Computed values

Formula; Symmetry; Theory; Result
Na₅PS₄Cl₂; Amm2, no. 38; r2SCAN+rVV10; "largest squared coupling factor of the longitudinal thickness mode 14.9 %; largest e_33 over all crystal orientations 0.56 C/m²; largest thin-film transverse piezoelectric coefficient e31,f 1.03 C/m²; max. harvester FoM e31,f²/ε 12.0 GPa; hydrostatic piezoelectric coefficient d_h 6.3 pC/N; minimum principal piezoelectric strain coefficient for a field along the polar axis -15.8 pC/N"
LiNbO3-type ZnTiO₃; R3c, no. 161; r²SCAN; "largest squared coupling factor of the longitudinal thickness mode 11.1 %; piezoelectric charge coefficient d_33 along the direction of its maximum 20.0 pC/N; largest e_33 over all crystal orientations 3.12 C/m²; largest thin-film transverse piezoelectric coefficient e31,f 2.98 C/m²; highest longitudinal piezoelectric g constant 54.0 mV m/N; max. harvester FoM e31,f²/ε 23.8 GPa"
Na3AsS3; P213; r2SCAN+rVV10; "largest squared coupling factor of the longitudinal thickness mode 0.2 %; piezoelectric charge coefficient d_33 along the direction of its maximum 2.5 pC/N; largest e_33 over all crystal orientations 0.08 C/m²; largest thin-film transverse piezoelectric coefficient e31,f 0.08 C/m²; highest longitudinal piezoelectric g constant 30.6 mV m/N; max. harvester FoM e31,f²/ε 0.1 GPa"
NaLi2TaS4; I-42m; r²SCAN; "largest squared coupling factor of the longitudinal thickness mode 2.9 %; largest e_33 over all crystal orientations 0.29 C/m²; largest thin-film transverse piezoelectric coefficient e31,f 0.50 C/m²; max. harvester FoM e31,f²/ε 3.6 GPa; hydrostatic piezoelectric coefficient d_h 0.0 pC/N; max. thickness-shear k² 12.5 %"
HoCuGeCl₆; R3, no. 146; r²SCAN; "largest squared coupling factor of the longitudinal thickness mode 36.9 %; piezoelectric charge coefficient d_33 along the direction of its maximum 62.9 pC/N; largest e_33 over all crystal orientations 1.01 C/m²; largest thin-film transverse piezoelectric coefficient e31,f 0.39 C/m²; highest longitudinal piezoelectric g constant 405.5 mV m/N; max. harvester FoM e31,f²/ε 1.2 GPa"
KGeIO6; P312; r²SCAN; "largest squared coupling factor of the longitudinal thickness mode 0.0 %; piezoelectric charge coefficient d_33 along the direction of its maximum 0.1 pC/N; largest e_33 over all crystal orientations 0.00 C/m²; largest thin-film transverse piezoelectric coefficient e31,f 0.03 C/m²; highest longitudinal piezoelectric g constant 1.6 mV m/N; max. harvester FoM e31,f²/ε 0.0 GPa"
Li₃PS₄; Cm, no. 8; r²SCAN; "largest squared coupling factor of the longitudinal thickness mode 5.7 %; piezoelectric charge coefficient d_33 along the direction of its maximum 15.2 pC/N; largest e_33 over all crystal orientations 0.49 C/m²; largest thin-film transverse piezoelectric coefficient e31,f 0.60 C/m²; highest longitudinal piezoelectric g constant 187.3 mV m/N; max. harvester FoM e31,f²/ε 4.8 GPa"
K₃AgBr₄; R3m, no. 160; r2SCAN+rVV10; "largest squared coupling factor of the longitudinal thickness mode 2.5 %; piezoelectric charge coefficient d_33 along the direction of its maximum 7.5 pC/N; largest e_33 over all crystal orientations 0.20 C/m²; highest longitudinal piezoelectric g constant 172.5 mV m/N; hydrostatic piezoelectric coefficient d_h 11.1 pC/N; maximum shear piezoelectric coefficient 16.1 pC/N"
Li₂CdGeO₄; I4̄2m, no. 121; r²SCAN; "largest squared coupling factor of the longitudinal thickness mode 6.1 %; piezoelectric charge coefficient d_33 along the direction of its maximum 7.4 pC/N; largest e_33 over all crystal orientations 0.86 C/m²; largest thin-film transverse piezoelectric coefficient e31,f 1.01 C/m²; highest longitudinal piezoelectric g constant 95.6 mV m/N; max. harvester FoM e31,f²/ε 14.7 GPa"
LiTlCl4; I-4; r2SCAN+rVV10; "largest squared coupling factor of the longitudinal thickness mode 6.0 %; piezoelectric charge coefficient d_33 along the direction of its maximum 17.6 pC/N; largest e_33 over all crystal orientations 0.28 C/m²; largest thin-film transverse piezoelectric coefficient e31,f 0.29 C/m²; highest longitudinal piezoelectric g constant 279.3 mV m/N; max. harvester FoM e31,f²/ε 1.4 GPa"
RbGeBr₃; R3m, no. 160; r2SCAN+rVV10; "largest squared coupling factor of the longitudinal thickness mode 35.4 %; piezoelectric charge coefficient d_33 along the direction of its maximum 94.2 pC/N; largest e_33 over all crystal orientations 1.32 C/m²; highest longitudinal piezoelectric g constant 307.6 mV m/N; hydrostatic piezoelectric coefficient d_h 71.9 pC/N; maximum shear piezoelectric coefficient 78.2 pC/N"
aluminogermanate sodalite Na₄Al₃Ge₃O₁₂Cl; -; r²SCAN; "largest squared coupling factor of the longitudinal thickness mode 1.3 %; piezoelectric charge coefficient d_33 along the direction of its maximum 3.9 pC/N; largest e_33 over all crystal orientations 0.24 C/m²; largest thin-film transverse piezoelectric coefficient e31,f 0.21 C/m²; highest longitudinal piezoelectric g constant 84.5 mV m/N; max. harvester FoM e31,f²/ε 1.0 GPa"
LiSrBr₃; R3c, no. 161; r²SCAN; "largest squared coupling factor of the longitudinal thickness mode 18.6 %; piezoelectric charge coefficient d_33 along the direction of its maximum 29.5 pC/N; largest e_33 over all crystal orientations 0.68 C/m²; largest thin-film transverse piezoelectric coefficient e31,f 0.12 C/m²; highest longitudinal piezoelectric g constant 265.7 mV m/N; max. harvester FoM e31,f²/ε 0.2 GPa"
ZrTiO₄; Pc, no. 7; r²SCAN; "largest squared coupling factor of the longitudinal thickness mode 4.3 %; piezoelectric charge coefficient d_33 along the direction of its maximum 11.5 pC/N; largest e_33 over all crystal orientations 1.78 C/m²; largest thin-film transverse piezoelectric coefficient e31,f 2.08 C/m²; highest longitudinal piezoelectric g constant 43.0 mV m/N; max. harvester FoM e31,f²/ε 16.8 GPa"
B₂O₃; Fdd2, no. 43; r²SCAN; "largest squared coupling factor of the longitudinal thickness mode 0.5 %; piezoelectric charge coefficient d_33 along the direction of its maximum 2.3 pC/N; largest e_33 over all crystal orientations 0.20 C/m²; largest thin-film transverse piezoelectric coefficient e31,f 0.24 C/m²; highest longitudinal piezoelectric g constant 61.0 mV m/N; max. harvester FoM e31,f²/ε 1.5 GPa"
Li2SrSnS4; I-42m; r²SCAN; "largest squared coupling factor of the longitudinal thickness mode 2.3 %; piezoelectric charge coefficient d_33 along the direction of its maximum 8.2 pC/N; largest e_33 over all crystal orientations 0.38 C/m²; highest longitudinal piezoelectric g constant 88.0 mV m/N; hydrostatic piezoelectric coefficient d_h 0.0 pC/N; maximum shear piezoelectric coefficient 25.5 pC/N"
MgCO₃; R32, no. 155; r²SCAN; "largest squared coupling factor of the longitudinal thickness mode 0.7 %; piezoelectric charge coefficient d_33 along the direction of its maximum 2.2 pC/N; largest e_33 over all crystal orientations 0.33 C/m²; highest longitudinal piezoelectric g constant 31.3 mV m/N; hydrostatic piezoelectric coefficient d_h 0.0 pC/N; maximum shear piezoelectric coefficient 4.5 pC/N"
BaHSeI; P6₃mc, no. 186; r2SCAN+rVV10; "largest squared coupling factor of the longitudinal thickness mode 1.8 %; piezoelectric charge coefficient d_33 along the direction of its maximum 6.4 pC/N; largest e_33 over all crystal orientations 0.17 C/m²; highest longitudinal piezoelectric g constant 105.8 mV m/N; hydrostatic piezoelectric coefficient d_h 7.9 pC/N; maximum shear piezoelectric coefficient 12.4 pC/N"
RbTaB₂O₆; Cm, no. 8; r²SCAN; "largest squared coupling factor of the longitudinal thickness mode 28.9 %; piezoelectric charge coefficient d_33 along the direction of its maximum 37.1 pC/N; largest e_33 over all crystal orientations 3.61 C/m²; largest thin-film transverse piezoelectric coefficient e31,f 2.47 C/m²; highest longitudinal piezoelectric g constant 117.8 mV m/N; max. harvester FoM e31,f²/ε 20.7 GPa"
NaZn₂Cl₅; P2₁, no. 4; r2SCAN+rVV10; "largest squared coupling factor of the longitudinal thickness mode 19.9 %; largest e_33 over all crystal orientations 0.53 C/m²; largest thin-film transverse piezoelectric coefficient e31,f 0.45 C/m²; max. harvester FoM e31,f²/ε 3.5 GPa; hydrostatic piezoelectric coefficient d_h 7.7 pC/N; max. thickness-shear k² 25.1 %"
RbNaSiO₃; Pna2₁, no. 33; r²SCAN; "largest squared coupling factor of the longitudinal thickness mode 3.8 %; piezoelectric charge coefficient d_33 along the direction of its maximum 6.1 pC/N; largest e_33 over all crystal orientations 0.54 C/m²; largest thin-film transverse piezoelectric coefficient e31,f 0.26 C/m²; highest longitudinal piezoelectric g constant 84.0 mV m/N; max. harvester FoM e31,f²/ε 1.2 GPa"
Ga2SnSiS6; P1; r2SCAN+rVV10; "largest squared coupling factor of the longitudinal thickness mode 8.4 %; piezoelectric charge coefficient d_33 along the direction of its maximum 38.9 pC/N; largest e_33 over all crystal orientations 0.64 C/m²; highest longitudinal piezoelectric g constant 295.8 mV m/N; hydrostatic piezoelectric coefficient d_h 7.4 pC/N; maximum shear piezoelectric coefficient 72.8 pC/N"
K₂Na(IO₃)₃; P3c1, no. 158; r²SCAN; "largest squared coupling factor of the longitudinal thickness mode 45.9 %; piezoelectric charge coefficient d_33 along the direction of its maximum 64.2 pC/N; largest e_33 over all crystal orientations 1.30 C/m²; largest thin-film transverse piezoelectric coefficient e31,f 0.57 C/m²; highest longitudinal piezoelectric g constant 434.7 mV m/N; max. harvester FoM e31,f²/ε 2.5 GPa"
Li₂BiCuCl₆; R3, no. 146; r2SCAN+rVV10; "largest squared coupling factor of the longitudinal thickness mode 1.0 %; piezoelectric charge coefficient d_33 along the direction of its maximum 4.8 pC/N; largest e_33 over all crystal orientations 0.17 C/m²; highest longitudinal piezoelectric g constant 50.0 mV m/N; hydrostatic piezoelectric coefficient d_h 6.2 pC/N; maximum shear piezoelectric coefficient 9.4 pC/N"
InPS₄; I4̄, no. 82; r2SCAN+rVV10; "largest squared coupling factor of the longitudinal thickness mode 0.8 %; piezoelectric charge coefficient d_33 along the direction of its maximum 5.3 pC/N; largest e_33 over all crystal orientations 0.19 C/m²; largest thin-film transverse piezoelectric coefficient e31,f 0.35 C/m²; highest longitudinal piezoelectric g constant 66.8 mV m/N; max. harvester FoM e31,f²/ε 1.3 GPa"
Na₂O₂; P6̄2m, no. 189; r²SCAN; "largest squared coupling factor of the longitudinal thickness mode 0.6 %; piezoelectric charge coefficient d_33 along the direction of its maximum 2.4 pC/N; largest e_33 over all crystal orientations 0.17 C/m²; largest thin-film transverse piezoelectric coefficient e31,f 0.23 C/m²; highest longitudinal piezoelectric g constant 56.1 mV m/N; max. harvester FoM e31,f²/ε 1.2 GPa"
InOOH-type ScO(OH); -; r²SCAN; "largest squared coupling factor of the longitudinal thickness mode 4.3 %; piezoelectric charge coefficient d_33 along the direction of its maximum 4.8 pC/N; largest e_33 over all crystal orientations 1.17 C/m²; highest longitudinal piezoelectric g constant 35.2 mV m/N; hydrostatic piezoelectric coefficient d_h 5.0 pC/N; maximum shear piezoelectric coefficient 5.0 pC/N"
Zn₂PI; I4̄2d, no. 122; r2SCAN+rVV10; "largest squared coupling factor of the longitudinal thickness mode 1.2 %; piezoelectric charge coefficient d_33 along the direction of its maximum 6.0 pC/N; largest e_33 over all crystal orientations 0.33 C/m²; largest thin-film transverse piezoelectric coefficient e31,f 0.29 C/m²; highest longitudinal piezoelectric g constant 56.3 mV m/N; max. harvester FoM e31,f²/ε 1.0 GPa"
KCN; Imm2, no. 44; r²SCAN; "largest squared coupling factor of the longitudinal thickness mode 1.3 %; largest e_33 over all crystal orientations 0.11 C/m²"
Na₂Sb(AsF₆)F₆; P312, no. 149; r²SCAN; "largest squared coupling factor of the longitudinal thickness mode 0.2 %; piezoelectric charge coefficient d_33 along the direction of its maximum 8.6 pC/N; largest e_33 over all crystal orientations 0.05 C/m²; largest thin-film transverse piezoelectric coefficient e31,f 0.21 C/m²; highest longitudinal piezoelectric g constant 241.0 mV m/N; max. harvester FoM e31,f²/ε 1.3 GPa"
ferroelectric NaNO₂; -; r²SCAN; "largest squared coupling factor of the longitudinal thickness mode 1.1 %; piezoelectric charge coefficient d_33 along the direction of its maximum 9.0 pC/N; largest e_33 over all crystal orientations 0.11 C/m²; largest thin-film transverse piezoelectric coefficient e31,f 0.22 C/m²; highest longitudinal piezoelectric g constant 251.2 mV m/N; max. harvester FoM e31,f²/ε 1.4 GPa"
NaLaTa2O7; I-4m2; r²SCAN; "largest squared coupling factor of the longitudinal thickness mode 0.1 %; piezoelectric charge coefficient d_33 along the direction of its maximum 2.4 pC/N; largest e_33 over all crystal orientations 0.16 C/m²; largest thin-film transverse piezoelectric coefficient e31,f 0.17 C/m²; highest longitudinal piezoelectric g constant 9.0 mV m/N; max. harvester FoM e31,f²/ε 0.4 GPa"